DFT results

compound	space group	system	method	remark	result
RhAl	Pm$\bar{3}$m	vacancy-mediated migration of Ru, on Rh's site, paired with a vacancy of Rh	DFT-r2SCAN	-	Bader charge of Ru (in the lowest state) -2.36 e; magnetic moment of Ru (in the lowest state) 0 μB; relaxation volume (in the lowest state) -4.6 Å³; shortest Ru-Al distance (in the lowest state) 2.56 Å; shortest Ru-Rh distance (in the lowest state) 2.99 Å
Ru(0001) with 1 ML of H in fcc sites	-	surface Ru atom (bonded to 2 H and 9 Ru, and to O of the adsorbate; level with the adsorbate-free surface's top heavy atom) beside intact adsorbed SO2, coverage 0.99 per nm²	r2SCAN on r2SCAN+rVV10 geometries	a bond of the surface opens	Bader charge of Ru (ground state) 0.28 e; Bader charge of Ru (with the core hole, counting its charge) -0.04 e
Ta4N3	I4/mmm	Ru migration by the interstitial mechanism, vacancy-ordered rock-salt structure	DFT-r2SCAN	-	Bader charge of Ru (in the lowest state) -1.42 e; magnetic moment of Ru (in the lowest state) 0 μB; relaxation volume (in the lowest state) 16.7 Å³; shortest Ru-Ta distance (in the lowest state) 2.30 Å